{"compound": "dissociative ionization of gaseous GaCl₂(NC₄H₈) into GaCl(NC₄H₈) + Cl⁺ + 2 e⁻ by electron impact", "system": "ligand: pyrrolidino", "method": "CCSD(T)//ωB97X-D3(BJ)", "remark": "not checked against measurements", "thermochemical threshold energy at 0 K [eV]": 17.29}
{"compound": "dissociative ionization of isolated BCl₂(hexamethyldisilazide) by electron impact, forming BCl₂ plus a rearranged hexamethyldisilazide cation and 2 electrons", "system": "hmds: bis(trimethylsilyl)amido", "method": "PBE0-D3(BJ)//ωB97X-D3(BJ)", "remark": "not checked against measurements", "thermochemical threshold energy at 0 K [eV]": 11.08}
{"compound": "gas-phase ion-pair formation e⁻ + Te(NHMe)(NEtMe) → Te(NEtMe)⁻ + NHMe⁺ (rearranged) + e⁻", "method": "ωB97M-V//ωB97X-D3(BJ)", "remark": "not checked against measurements", "thermochemical threshold energy at 0 K [eV]": 6.27}
{"compound": "the gas-phase ion-pair formation e⁻ + Ti(NMe2)(OH)3 → Ti(OH)3⁻ + NMe2⁺ (rearranged) + e⁻", "method": "PBE0-D3(BJ)//ωB97X-D3(BJ)", "remark": "not checked against measurements", "thermochemical threshold energy at 0 K [eV]": 8.75}
{"compound": "gas-phase dissociative electron attachment e⁻ + RhCp(NCMe) → Rh(NCMe)⁻ + Cp", "system": "NCMe: acetonitrile", "method": "r²SCAN-D4//ωB97X-D3(BJ)", "remark": "not checked against measurements; a ground state's spin is unsure", "thermochemical threshold energy at 0 K [eV]": 2.74}
{"compound": "gas-phase dissociative electron attachment e⁻ + NbPhF4 → NbF4 + Ph⁻", "method": "ωB97M-V//ωB97X-D3(BJ)", "remark": "not checked against measurements", "thermochemical threshold energy at 0 K [eV]": 1.65}
{"compound": "gas-phase dissociative electron attachment e⁻ + P(NHMe)3 → P(NHMe)2⁻ + NHMe", "method": "PBE0-D3(BJ)//ωB97X-D3(BJ)", "remark": "not checked against measurements", "thermochemical threshold energy at 0 K [eV]": 2.69}
{"compound": "the gas-phase dissociative ionization e⁻ + AsMe2(NiPr2) → AsMe2 + NiPr2⁺ (rearranged) + 2 e⁻", "method": "r²SCAN-D4//ωB97X-D3(BJ)", "remark": "not checked against measurements", "thermochemical threshold energy at 0 K [eV]": 6.80}
{"compound": "gas-phase dissociative ionization e⁻ + Nb(NMe2) → Nb + NMe2⁺ (rearranged) + 2 e⁻", "method": "r²SCAN-D4//ωB97X-D3(BJ)", "remark": "not checked against measurements", "thermochemical threshold energy at 0 K [eV]": 9.33}
{"compound": "gas-phase ion-pair formation e⁻ + Y(NH2)(NEtMe)2 → Y(NH2)(NEtMe)⁻ + NEtMe⁺ (rearranged) + e⁻", "method": "PBE0-D3(BJ)//ωB97X-D3(BJ)", "remark": "not checked against measurements", "thermochemical threshold energy at 0 K [eV]": 8.04}
{"compound": "the gas-phase dissociative ionization e⁻ + AsMe2(tBu) → AsMe(tBu)⁺ + CH3 + 2 e⁻", "method": "PBE0-D3(BJ)//ωB97X-D3(BJ)", "remark": "not checked against measurements", "thermochemical threshold energy at 0 K [eV]": 9.95}
{"compound": "gas-phase dissociative electron attachment e⁻ + Se(NH2)(NEt2) → Se(NH2) + NEt2⁻", "method": "PBE0-D3(BJ)//ωB97X-D3(BJ)", "remark": "not checked against measurements", "thermochemical threshold energy at 0 K [eV]": 1.25}
{"compound": "gas-phase ion-pair formation e⁻ + MoCl4(NMe2) → MoCl4⁻ + NMe2⁺ (rearranged) + e⁻", "method": "ωB97M-V//ωB97X-D3(BJ)", "remark": "not checked against measurements; far from the other functionals", "thermochemical threshold energy at 0 K [eV]": 4.47}
{"compound": "the gas-phase dissociative ionization e⁻ + MgCp(iPr) → MgCp + iPr⁺ + 2 e⁻", "method": "PBE0-D3(BJ)//ωB97X-D3(BJ)", "remark": "not checked against measurements", "thermochemical threshold energy at 0 K [eV]": 9.39}
{"compound": "the gas-phase dissociative electron attachment e⁻ + Ni(dmae)2 → Ni(dmae) + dmae⁻", "system": "dmae: 2-dimethylaminoethoxo", "method": "B2GP-PLYP-D3(BJ)//ωB97X-D3(BJ)", "remark": "not checked against measurements; spin-contaminated; an electronic state is unsure", "thermochemical threshold energy at 0 K [eV]": 3.50}
{"compound": "the gas-phase dissociative ionization e⁻ + SbCl2(NiPr2) → SbCl2 + NiPr2⁺ (rearranged) + 2 e⁻", "method": "r²SCAN-D4//ωB97X-D3(BJ)", "remark": "not checked against measurements", "thermochemical threshold energy at 0 K [eV]": 6.90}
{"compound": "gas-phase dissociative ionization e⁻ + MnCp(CO)(N2) → MnCp(CO)⁺ + N2 + 2 e⁻", "method": "ωB97M-V//ωB97X-D3(BJ)", "remark": "not checked against measurements; a ground state's spin is unsure", "thermochemical threshold energy at 0 K [eV]": 6.25}
{"compound": "gas-phase ion-pair formation e⁻ + YCl2(NHtBu) → YCl(NHtBu)⁺ (rearranged) + Cl⁻ + e⁻", "method": "ωB97M-V//ωB97X-D3(BJ)", "remark": "not checked against measurements", "thermochemical threshold energy at 0 K [eV]": 7.36}
{"compound": "gas-phase dissociative electron attachment e⁻ + B(NH2)(NHtBu)2 → B(NHtBu)2 + NH2⁻", "method": "r²SCAN-D4//ωB97X-D3(BJ)", "remark": "not checked against measurements", "thermochemical threshold energy at 0 K [eV]": 4.26}
{"compound": "gas-phase dissociative electron attachment e⁻ + InBr3(OMe2) → InBr3⁻ + Me2O", "method": "CCSD(T)//ωB97X-D3(BJ)", "remark": "not checked against measurements", "thermochemical threshold energy at 0 K [eV]": -1.41}
{"compound": "gas-phase ion-pair formation e⁻ + NiH(dmamp) → NiH⁻ + dmamp⁺ (rearranged) + e⁻", "system": "dmamp: 1-dimethylamino-2-methyl-2-propoxo", "method": "ωB97M-V//ωB97X-D3(BJ)", "remark": "not checked against measurements; a ground state's spin is unsure", "thermochemical threshold energy at 0 K [eV]": 7.91}
{"compound": "gas-phase dissociative ionization e⁻ + SiF2(OSiMe3) → SiF(OSiMe3)⁺ + F + 2 e⁻", "method": "CCSD(T)//ωB97X-D3(BJ)", "remark": "not checked against measurements", "thermochemical threshold energy at 0 K [eV]": 13.69}
{"compound": "gas-phase dissociative electron attachment e⁻ + YCp2Br → YCpBr + Cp⁻", "method": "PBE0-D3(BJ)//ωB97X-D3(BJ)", "remark": "not checked against measurements", "thermochemical threshold energy at 0 K [eV]": 2.73}
{"compound": "the gas-phase dissociative ionization e⁻ + HfCl2(NMe2) → HfCl2 + NMe2⁺ (rearranged) + 2 e⁻", "method": "r²SCAN-D4//ωB97X-D3(BJ)", "remark": "not checked against measurements", "thermochemical threshold energy at 0 K [eV]": 10.15}